formula	functional	remark	result
the reaction CH3NH2* → CH2NH2* + H* on Al-terminated RuAl(100)	rev-vdW-DF2	this method missed its lab check; the program warned about an electronic state	energy barrier for the surface reaction from the adsorbed initial state 1.47 eV
SiHCH$_3$* → CH$_3$* + SiH* on Co(0001)	RPBE//rev-vdW-DF2	-	energy barrier for the surface reaction from the adsorbed initial state 1.31 eV
SiH$_2$CH$_3$* → SiHCH$_3$* + H* on Ru(0001)	RPBE//rev-vdW-DF2	a bond is so stretched that an adsorbate may be little more than its pieces	energy barrier for the surface reaction from the adsorbed initial state 0.16 eV
transfer of one Cl atom from SiCl$_3$N(C(CH$_3$)(NCH(CH$_3$)$_2$))(CH(CH$_3$)$_2$)* to the Si-terminated CoSi$_2$(111) surface, leaving SiCl$_2$N(C(CH$_3$)(NCH(CH$_3$)$_2$))(CH(CH$_3$)$_2$)*	RPBE//rev-vdW-DF2	a lower, chelated state may have been missed; the reactant is unbound in this method, so this means little	energy barrier for the surface reaction from the adsorbed initial state 1.50 eV
Si$_3$H$_8$* ⟶ SiH$_3$SiHSiH$_3$* + H* at the Si-terminated (011) facet of PtSi (lattice constants b < a < c)	r2SCAN+rVV10//rev-vdW-DF2	the same calculation in rev-vdW-DF2 missed its lab check	energy barrier for the surface reaction from the adsorbed initial state 0.09 eV; transition-state energy referenced to the vapor-phase reactant -0.43 eV
the reaction CFCO* → CCO* + F* on Cu(111)	RPBE//rev-vdW-DF2	-	energy barrier for the surface reaction from the adsorbed initial state 0.25 eV
dissociation of adsorbed SiClF into adsorbed SiF and adsorbed Cl on the Ru/Si-terminated (110) surface of CsCl-type RuSi	RPBE//rev-vdW-DF2	-	energy barrier for the surface reaction from the adsorbed initial state 0.75 eV
COOH* → COH* + O* on Mo(111)	optB88-vdW//rev-vdW-DF2	the same calculation in rev-vdW-DF2 missed its lab check	energy barrier for the surface reaction from the adsorbed initial state 0.98 eV